Compound & System & Functional & Remark & min. Ru-Cu interatomic distance, d$_{min}$ [angstrom] & Bader partial charge on the Ru solute [e] & Expansion normal to the boundary relative to the clean boundary [angstrom] \\
\hline
Ru in fcc Cu (at the Σ3 (111)[1-10] coherent twin STGB) & substituted for Cu, areal solute concentration 1.51 atoms/nm² & r2SCAN & the solute's site lies off the boundary plane & 2.55 & -0.24 & 0.03 \\